Calculated properties

Calculations on CH3C(O)CHC(O)CH2O adsorbed on Cu(111) with rev-vdW-DF2 yield a shortest bond from adsorbate O to surface Cu of 2.00 Å, a longest C-C bond length within the adsorbate of 1.52 Å and a longest C-O bond length within the adsorbate of 1.44 Å.